Computed values

compound	system	method	remark	stable charge across the gap of amorphous In3GaZn2O8 [e]
substitutional Ti on an In site near the amorphous HfO2/amorphous In3GaZn2O8 interface	site in the amorphous In3GaZn2O8 film, 0.9 Å off interface 2, CN = 6 (O)	r2SCAN	one site in one model; shallow levels aren't counted	1
Ga on Al's site near the interface of amorphous Al2O3 on amorphous In3GaZn2O8	2.3 Å into the amorphous Al2O3 from interface 2, at a site bonded to 4 O	HSE06	one site in one model; shallow levels aren't counted	0.00